compound  symmetry  theory  result
RhPtAg  P4/nmm  DFT (r2SCAN)  unscreened plasma energy of free electrons 5.95 eV; least unscreened plasma energy over polarisations 4.66 eV; lowest plasmon 22.38 eV; plasmonic quality −ε1/ε2 at 633 nm 0.80; sunlight absorbed by an opaque piece 24 %; daylight through a 10 nm film 16 %
BaSr3Ir  P21  r2SCAN+rVV10  plasma frequency 1.87 eV; rms Fermi velocity 3.18 ×10⁵ m/s; resistivity times mean free path 46.2 ×10⁻¹⁶ Ω m²; lowest plasma frequency 1.62 eV; highest plasma frequency 2.13 eV; resistivity times mean free path along best axis 37.7 ×10⁻¹⁶ Ω m²
La<sub>2</sub>AgSn  Fm-3m  DFT (r2SCAN)  electrons per atom (filled shells, La 5d) 2.2; band centre from the Fermi level (filled shells, La 5d) -1.94 eV; electrons per atom (filled shells, La 4f) 0.1; band centre from the Fermi level (filled shells, La 4f) -1.53 eV; electrons per atom (filled shells, Ag 4d) 9.8; band centre from the Fermi level (filled shells, Ag 4d) -5.02 eV
Ru<sub>5</sub>PtGa<sub>6</sub>  Immm  DFT (r2SCAN)  unscreened plasma energy of free electrons 5.38 eV; least unscreened plasma energy over polarisations 4.98 eV; lowest plasmon 19.75 eV; sunlight absorbed by an opaque piece 43 %; daylight through a 10 nm film 34 %; width of hyperbolic range 0.00 eV
Mg<sub>3</sub>PtAl<sub>3</sub>Sn<sub>2</sub>  P-62m  DFT (r2SCAN)  electrons per atom (filled shells, Sn 5p) 3.6; band centre from the Fermi level (filled shells, Sn 5p) -2.89 eV
C<sub>19</sub>H<sub>16</sub>ClNO<sub>2</sub>  P-1  r2SCAN+rVV10  formation energy -0.13 eV per atom
LaU<sub>2</sub>O<sub>7</sub>  P2<sub>1</sub>/m  r2SCAN+U  other spins edge below the valence band top 1.30 eV; other spins edge above the conduction band bottom 0.07 eV
Ba<sub>2</sub>Pt<sub>12</sub>Ga<sub>7</sub>  P-6  DFT (r2SCAN)  states at Fermi level with spin-orbit coupling 0.43 per eV per atom
SnN<sub>2</sub>Te<sub>2</sub>  C2/m  r2SCAN+rVV10  formation energy -0.08 eV per atom
La<sub>4</sub>ZnGa<sub>2</sub>  R-3m  DFT (r2SCAN)  absorption of a small sphere in water (400 to 700 nm) 16 μm²/μm³; absorption of a small sphere in water (700 to 1350 nm) 4.6 μm²/μm³
C10H13ClO2  P21  r2SCAN+rVV10 shifted to the HSE06 gap  refractive index at long wavelengths 1.72; electronic permittivity 2.96; refractive index at 589 nm 1.76; birefringence at long wavelengths 0.174; birefringence at 589 nm 0.195; Abbe number 26
MnGa<sub>4</sub>  Im-3m  DFT (r2SCAN)  unscreened plasma energy of free electrons 4.11 eV; lowest plasmon 14.73 eV; sunlight absorbed by an opaque piece 49 %; daylight through a 10 nm film 16 %; mean interband ε2 from 800 to 2500 nm 9.6